When AuRuNiSi3 (Pm, no. 6) is calculated with rev-vdW-DF2, the DOS near EF (about ±0.4 eV) is 0.330 states/eV per atom.